monoclinic Ga₂O₃, C_O-Ti_Ga pair, charge -1, on the O site with 4 Ga at 1.87 to 2.07 Å and the Ga site with 6 O at 1.94 to 2.07 Å, atom: Ga with 5 O at 1.94 to 2.35 Å and 1 C at 1.95 Å, 2.0 Å from the defect; r2SCAN; Bader charge of Ga (ground state) 1.81 e; change in the Bader charge of Ga (from the perfect crystal) -0.19 e
Zn at the Rh/TiN coincidence phase boundary with (111) planes facing each other and N-terminated TiN, one solute atom per 1.00 nm², matched at 16:13 surface cells, rotated by 13.9°, TiN strained by -0.4% and -0.4%; r2SCAN (remark: not checked against measurements; an idealized interface, with no sites tried inside the TiN; the host has moments that may be an artifact); free-surface segregation energy from a substitutional site in bulk Rh (negative if bound) (solute on the TiN fracture surface) 0.03 eV
SiF₂* dissociation to SiF* and F* on C54-phase TiSi₂(131) with mixed Si/Ti termination (indexed with a < b < c); optB88-vdW//rev-vdW-DF2 (remark: the same calculation in rev-vdW-DF2 missed its lab check); activation barrier from the adsorbed reactant 0.04 eV; energy of the transition state relative to the gas-phase reactant -2.39 eV
AlSb (F-43m) with C on 3.12% of the Sb sites (5.4×10²⁰ cm⁻³), periodic array of neutral dopants, at the undoped r2SCAN+rVV10 lattice, no spin-orbit coupling; LAK on r²SCAN geometries (remark: not checked against measurements); Fermi level below the valence band edge (undoped host with as many holes in jellium) 0.180 eV
Br-covered InP(110) at a coverage of 16.3 Br atoms/nm², starting from the clean surface, removal of one surface atom as InBr3(g), 1.47 nm² cell; HSE06//r²SCAN+rVV10 (remark: not checked against measurements; a lower structure may exist; a rebuilt layer, which a real surface needn't reach; an upper bound); removal energy (at the easiest site found, with any ligands taken from the surface) -0.14 eV
θ-Al₂O₃, F_O-Hᵢ pair, charge +1, spin 1/2, on the O site with 3 Al at a mean 1.83 Å, about C1 symmetry, nucleus: O with 3 Al at 1.73 to 1.84 Å, 2.51 Å from the atom with the most spin; r²SCAN on HSE06 geometries (remark: this charge is never the stable one; in a test radical the isotropic part was over 25% off the all-electron value); isotropic ¹⁷O hyperfine coupling a -40.7 MHz; axial ¹⁷O hyperfine coupling b (A∥ = a + 2b) -8.15 MHz
(CH₃)₂NNH₂ on EtCp-precovered Mo(110) (2.3 EtCp/nm²), 1.75 nm² cell; rev-vdW-DF2; shortest bond from adsorbate N to surface Mo 2.29 Å; C-N bond length within the adsorbate 1.46 Å; N-N bond length within the adsorbate 1.46 Å
Ge(100)-(2×1) surface made up of H–Ge–Ge–OH dimers with all OH groups on one side of the row, band of the N-C stretch of CH3 bonded to N (mixed with the N-C stretch of CH2 bonded to C and N; the higher in wavenumber of 2 such; 3 modes per cell) at the reacting site after the step O-H* + Hf(NEtMe)4 → O-Hf(NEtMe)3* + HNEtMe, 1.3 nm² cell; rev-vdW-DF2 (remark: not checked against measurements; the product may have lower forms); infrared intensity (per cell, field normal to the surface) 32 km/mol
substrate-free Hf₀.₅Zr₀.₅O₂ film with a thickness of 6 cation layers, cut parallel to the (111) plane of the polar Pca21 crystal, polar axis c, Hf and Zr in alternate planes, 1×2 cell, with 2 × (OH⁻ added on the positive face and H⁺ added on the negative face), doped with 1 Si for Hf per 91 Å² cell, dopants in the outermost cation layer at the polarization's positive face; r²SCAN+rVV10 (remark: not checked against measurements; includes a lasting rearrangement of the host; sensitive to the arrangement of H; the k-mesh can miss a band edge); ionisation energy (polarization's positive face) 6.80 eV; ionisation energy (polarization's negative face) 6.24 eV; electron affinity (polarization's positive face) 2.45 eV; electron affinity (polarization's negative face) 1.89 eV; calculated band gap (counting any surface states) 4.3 eV
AlH(CH₃)₂* on Al/Ni-terminated NiAl(110) precovered with 3.2 PF₃/nm², 0.94 nm² cell; rev-vdW-DF2; net Bader charge on the adsorbate 0.25 e; work function change on adsorption -0.12 eV; highest harmonic wavenumber of the adsorbate 3045 cm-1
anatase (TiO₂), Ni_Ti, net spin 1 μB at charge +1 and 0 μB at charge 0; HISS (remark: the same atoms are lower as another defect; a lower electronic state was found; the host also self-traps holes; such barriers missed their lab check, and real ones can be far lower); classical capture barrier from the configuration-coordinate curves (hole capture at charge 0) 0.00 eV; Marcus capture barrier (hole capture at charge 0) 0.00 eV
F-terminated monoclinic HfO₂(001) (7.6 bridging F/nm²), F atom (bonded to Hf of the surface; F-surface Hf 2.01 Å) of reacted NF3 (split into NO (with O from the slab, with no bond to the surface) and 3 × F (on Hf)), coverage 0.95 per nm²; r²SCAN ΔSCF on r²SCAN+rVV10 geometries (remark: its lab check passed, but had no case like this; one of several forms of this termination; the surface is metastable, as it has a lower form; other products may be lower); core-level F 1s binding energy (from the vacuum level of the adsorbate-free surface, calibrated to one measured line) 689.77 eV
Hf-doped Σ7 (213̄0)[0001] symmetric tilt grain boundary of hcp Ru, one solute atom per 0.61 nm²; r2SCAN (remark: not checked against measurements; the host has moments that may be an artifact); free-surface segregation energy from a substitutional site in bulk Ru (negative if bound) (solute at its most stable site on either fracture surface) -1.59 eV
TMS-functionalized α-cristobalite SiO₂(101) with 2.4 O-TMS and 2.4 OH per nm², C atom (bonded to 3 H and Al; one of 2 alike) of intact adsorbed AlHMe2, coverage 0.61 per nm²; PBEsol ΔSCF on r²SCAN+rVV10 geometries (remark: not checked against measurements; one of several forms of this termination); core-level C 1s binding-energy shift (relative to C bonded to 3 H and Al in gaseous AlHMe2) -1.86 eV
amorphous mixed oxide of indium, gallium and zinc in the atomic proportions 3:1:1, O atom (bonded to 3 In; 2.98 Å from the defect) at interstitial H (charge -1; as a hydroxyl; nearest metals Zn at 2.6 Å, In at 2.9 Å, In at 2.9 Å, Ga at 3.0 Å and In at 3.1 Å); LAK on r²SCAN geometries (remark: such values missed their lab check; a learned potential made the glass; it may ionize in a larger cell; metals trap two of the electrons, and in HSE06 such forms are almost never as stable as charge +1); quadrupole coupling C_Q of ¹⁷O 5.48 MHz
HF + Sn(OH)₃(NHSnF₃) → SnF₄ + Sn(OH)₃(NH₂) (in water), undissociated molecules at 1 mol/L in pure water, no explicit solvent; LC-ωPBE-D3(BJ)/SMD//B3LYP-D4 (remark: checked against only a few measurements; the continuum hydrates HF too weakly); Gibbs energy of reaction at 25 °C -5.1 kJ/mol
cleavage of CHCHCH* into CHCHC* and H* on the Al/Cu-terminated (101) surface of θ-phase CuAl₂; optB88-vdW//rev-vdW-DF2 (remark: not checked against measurements; the surface itself rearranges); reaction energy (each species adsorbed separately) 0.21 eV
a-InGaZnO₄, reaction In-O + NH3 → In-NH2 + H-O of one molecule with one In-O bond, at one 2.12 Å bond picked for a low transition state, with the attacked In bonded to 6 O, and the leaving O to 1 Zn and 2 In at angles of 116° and 138° to the bond; PBE0-D3(BJ) on r²SCAN+rVV10 geometries (remark: the same calculation in r2SCAN+rVV10 missed its lab check on reaction energies; a learned potential made the glass; other bonds change too; the search is unsure in glasses with a metal); reaction energy (from the free gas and the empty glass, negative if favourable) 0.34 eV
wurtzite GaN (P63mc), Ca on Ga's site next to Si on Ga's site, net spin 1 μB at charge +1 and 0 μB at charge 0; DD-r²SCAN; mass-weighted displacement ΔQ between the charge states (+1/0) 1.95 amu^½ Å; largest displacement of an atom between the charge states (+1/0) 0.14 Å
Si (P63/mmc), cleavage on the (10-10) plane, hexagonal-diamond structure, cut between atomic planes 2.21 Å apart; HSE06 on r²SCAN geometries (remark: not checked against measurements); relaxed work of separation (both faces together, in the 1×1 cell) 2.69 J/m²
orthorhombic Ni₂Si (Pnma), Ta_Si; r2SCAN; Bader charge of Ta 1.33 e; magnetic moment of Ta 0 μB; relaxation volume 7.7 Å³; shortest Ta-Ni distance 2.42 Å; shortest Ta-Si distance 2.98 Å
(In, V) co-doped rutile TiO₂ with 1 In and 1 V on Ti sites in 16 formula units, lowest arrangement found, stress-free, space group Cm, the ideal rutile cell's axes a ≤ b, single domain at 0 K and fixed strain; LDA (remark: the same calculation in r2SCAN+rVV10 missed its lab check; the cell is polar, so this may be a frozen ferroelectric's response; undoped rutile TiO2 comes out much too soft); permittivity between fields of ±1 MV/cm (along c) 182; polarization induced by 1 MV/cm (along c, in the stiffer sense) 13.82 μC/cm²; energy density stored at 1 MV/cm (along c, in the stiffer sense) 6.26 J/cm³; polarization induced by 1 MV/cm (along c, in the softer sense) 18.17 μC/cm²; energy density stored at 1 MV/cm (along c, in the softer sense) 8.74 J/cm³
Mg substituting for Al paired with an N vacancy at the 180° domain wall on (112̄0) in wurtzite AlN, the armchair inversion boundary, charge +2, defect at (0.333, 0.667, 0) and (-0.333, 0.333, 0) of the non-polar parent's cell, one defect per 107 Å² of wall, wall moving held flat; r²SCAN on r²SCAN+rVV10 geometries (remark: not checked against measurements); barrier for the same area of wall without the defect 2.048 eV
AlN(101̄0) fully covered with Al-OH and N-H groups (one OH per top Al, one H per top N), Cl atom (bonded to Zr; one of 4 alike) of intact adsorbed ZrCl4, coverage 1.08 per nm²; r²SCAN ΔSCF on r²SCAN+rVV10 geometries (remark: its lab check passed, but had no case like this; the surface is metastable, as it has a lower form); core-level Cl 2p3/2 binding energy (from the vacuum level of the adsorbate-free surface, calibrated to one measured line) 203.19 eV